{"compound": "AuPdSb2", "space_group": "P-3m1", "system": "under 2 GPa", "method": "SevenNet-l3i5 (machine-learned potential)", "shear modulus (Hill average) [GPa]": 13.92, "Young's modulus (Hill average) [GPa]": 39.89, "elastic constant C11 [GPa]": 119.3, "elastic constant C12 [GPa]": 95.13, "elastic constant C13 [GPa]": 84.20, "elastic constant C33 [GPa]": 128.6}
{"compound": "MnZn3O4", "space_group": "Pmmm", "method": "rigid-ion Morse (force field)", "shear modulus (Hill average) [GPa]": 100.3, "Young's modulus (Hill average) [GPa]": 251.2, "highest zone-centre vibration of the computed cell [cm⁻¹]": 712.0, "Poisson's ratio (Hill average)": 0.252, "longitudinal speed of sound in a polycrystal [km/s]": 6.631, "transverse speed of sound in a polycrystal [km/s]": 3.819}
{"compound": "PtReHf2", "space_group": "P4/mmm", "method": "optB88-vdW", "remark": "doubtful: differences from other cells or methods may come from unequal k-meshes, smearings or other settings", "shear modulus (Hill average) [GPa]": 77.38, "Young's modulus (Hill average) [GPa]": 205.2, "elastic constant C11 [GPa]": 318.8, "elastic constant C12 [GPa]": 140.4, "elastic constant C13 [GPa]": 141.2, "elastic constant C33 [GPa]": 287.1}
{"compound": "Cs2PtBi2", "space_group": "Cmcm", "system": "on the lattice of Cs2PtSb2", "method": "r2SCAN meta-GGA", "shear modulus (Hill average) [GPa]": 7.13, "Young's modulus (Hill average) [GPa]": 18.91, "Poisson's ratio (Hill average)": 0.327, "longitudinal speed of sound in a polycrystal [km/s]": 1.955, "transverse speed of sound in a polycrystal [km/s]": 0.991}